Simulation summary

Q: What does PW6B95-D3(BJ)//ωB97X-D3(BJ) give for the exchange reaction GaF3(g) + SiH2Cl2(g) → GaClF2(g) + SiH2ClF(g) (remark: not checked against measurements)?
A: The reaction enthalpy ΔH_r (298 K) is -78.7 kJ/mol.

Q: What does r²SCAN give for Cl at the Σ7 (321)[-111] symmetric tilt grain boundary in fcc Rh (one solute atom per 0.81 nm²) (remark: only its sign was checked against measurements; the host has moments that may be an artifact)?
A: The change in Griffith work of interfacial separation per solute atom (Rice-Wang, negative if embrittling), solute kept at the site where cleavage finds it is -2.80 eV and the solute-induced change in work of separation, without solute migration to a more stable surface site is -0.55 J/m^2.